formula, space group, method, CIELAB lightness, colour parameter a*, CIELAB b*, CIELAB chroma C*
AlLa₂Mg₃, No. 166, r2SCAN, 85, -2, 3, 4
MgNi₂Sn, No. 194, r2SCAN, 67, 0.00, -6, 6
Ga₈In₆Mg, No. 148, r2SCAN, 94, 0.00, 0.00, 1
AsBiCuSr, No. 129, r2SCAN+rVV10, 75, 6, 30, 31
Na2HfReO6, I4/m, r2SCAN, 35, -4, -18, 19
Pt₃Zr₇, No. 186, r2SCAN, 79, 1, 4, 4
Ca₂Pd₃, No. 71, r2SCAN, 75, -4, -1, 4
Zr2Ni7, C2/m, r2SCAN, 81, 2, 3, 4
CaCo2B2, I4/mmm, r2SCAN, 69, 1, 15, 15
CuIn₄S₈Sb, No. 160, r2SCAN, 63, -2, 2, 3
In₃Mg₄, No. 139, r2SCAN, 95, 0.00, 0.00, 0.00
CoSb₂Zr₆, No. 189, r2SCAN, 77, -1, 6, 7